At the DFT (r2SCAN) level, an In atom (bonded to 5 O; to 6 O without the defect; 2.70 Å from the defect) at interstitial H (charge +1; as a hydroxyl; nearest metals Zn at 2.4 Å, Zn at 2.5 Å, Zn at 2.6 Å, Ga at 2.6 Å and In at 2.6 Å) in a-InGaZnO4 model prepared by cooling at 270 K/ps (remark: not checked against measurements; a learned potential made the glass; without the cell's charged background, about 0.2 eV higher per unit of positive charge; with the core hole its sign may differ) shows an initial-state ΔBE(In 1s) vs. the In mean in the defect-free film of 0.21 eV and an initial-state chemical shift of the In 1s XPS binding energy from the same atom's defect-free value of 0.26 eV.